First-principles data

MgAl2Se4 spinel was studied in HSE06, where its enthalpy of formation equals -1.1 eV/atom. Within LDA, HfZrCu2 (space group #99) is found to have an enthalpy of formation of -0.2 eV/atom.